r2SCAN+rVV10 run on triclinic Si2S5 (P-1, no. 2) finished: density = 2.08 g/cm³, energy above competing phases = 21 meV/atom, cohesive energy = 4.20 eV/atom